Simulation summary

At the PBEsol+DMFT at 600 K with U = 5.5 eV and a fixed double counting, paramagnetic level, NiK<sub>2</sub>P in Cmcm (u: 5.5, double counting: fixed, kelvin: 600) shows an E<sub>g</sub> (DMFT, paramagnetic) of 0.0 eV, a m*/m<sub>band</sub> (DMFT) of 1.96, a linear specific-heat coefficient γ (DMFT, per f.u.) of 15.2 mJ/(mol K²), a largest long-lived local moment of the paramagnet along a single axis from dynamical mean-field theory of 0.50 μ_B and a largest single-axis instantaneous local moment from dynamical mean-field theory of 1.04 μ_B.